First-principles data

Compound, Symmetry, Theory, Result
Rh4Pd2Sn2B, I4/mmm, DFT-r2SCAN, states at Fermi level with spin-orbit coupling 0.69 per eV per atom
SeIBr, No. 8, r2SCAN+rVV10, electron density of states mass 1.2 m_e; effective density of conduction states at 300 K 3.5e+19 per cm³; distance to the next conduction band 1.19 eV; hole mass 1.1 m_e; hole density of states mass 1.9 m_e; effective density of valence states at 300 K 6.4e+19 per cm³